GeCrTe3, sheet | rSCAN | largest spin moment on one atom 3.233 μB
BiP (bismuth phosphide) (F-43m) | DFT (r2SCAN) | calculated band gap 0.0 eV
CuGaS2 (copper gallium sulfide) (R-3m), -3% (0001) biaxial strain | DFT (LDA) | density of states within about 0.2 eV of the Fermi level 0.370 states/eV per atom | mean Fermi velocity 4.259 10⁵ m/s | energy relative to the unstrained cell 16.75 meV/atom | mean in-plane stress, positive in tension -6.258 GPa
AgFeO2 (C2/m) | DFT-PBEsol | mean distance from the Ag site to its 6 nearest neighbours 2.694 Å